DFT results

Compound; Space group; Functional; Remark; ΔH_f [eV/atom]
monoclinic Hf2Pd3Au4; C2/m; HSE06; -; -0.69
tetragonal Sc4Co; I4/m; r2SCAN; -; -0.10
orthorhombic FeCo10Ni; Pmm2; PET-OMat-S (machine-learned potential); -; 0.00
orthorhombic Cd2LaPt; Cmcm; PBEsol; -; -0.67
orthorhombic PbZn2SnSe4; Pmmm; PET-OMat-S (machine-learned potential); -; -0.34
cubic Mn6FeGaN2; Fm-3m; r2SCAN; doubtful; -0.35
orthorhombic Ba3Sn2O7; Cmmm; PBEsol; -; -2.35
rhombohedral ordered In0.5Ga0.5Se0.5Te0.5; R3m; HSE06+D3(BJ); -; -0.46